Calculated properties

With r2SCAN, we obtain for an O atom (bonded to 3 In; to 4 In without the defect; 2.68 Å from the defect) at an O vacancy holding one H (charge -1; as H on metal; the missing O was bonded to 2 In and 2 Zn; nearest metals Zn at 1.7 Å, In at 2.2 Å, Zn at 2.3 Å, In at 2.6 Å and Zn at 3.7 Å) in amorphous In-Ga-Zn-O (In:Ga:Zn = 3:1:1) (remark: such values missed their lab check; a learned potential made the glass; it may ionize in a larger cell; metals trap two of the electrons, and in HSE06 such forms are almost never as stable as charge +1) a quadrupole coupling C_Q of ¹⁷O of 5.89 MHz and a field-gradient asymmetry η of 0.40. With HSE06 on r²SCAN geometries, we obtain for an O atom (bonded to 1 In and 3 Ga at 1.88 to 2.39 Å) in amorphous In-Ga-Zn-O (In:Ga:Zn = 1:3:2) (non-defective cell, melt-quench realization 8) (remark: such values missed their lab check; a learned potential made the glass) a quadrupole coupling C_Q of ¹⁷O of 3.17 MHz. With r²SCAN+rVV10 on rescaled r²SCAN geometries, we obtain for B trapped at a vacancy of N in Nb4N3 (I4/mmm) (the lowest of the inequivalent N sites, B next to 6 Nb, including the vacancy's formation, B taken from α-rhombohedral B, removed N referred to the pure element) (remark: not checked against measurements; a site further from the vacancy may bind it more) a solution energy (without zero-point energy) of 1.90 eV. With HISS, we obtain for the point defect V_{S} in zincblende ZnS (F-43m) (spin magnetic moments of 1 and 0 μB in charge states +1 and 0, respectively) (remark: one charge is never the lowest (negative U); this method missed its lab check) a transition level above valence band (+1/0) of 1.70 eV and a transition level below conduction band (+1/0) of 2.22 eV.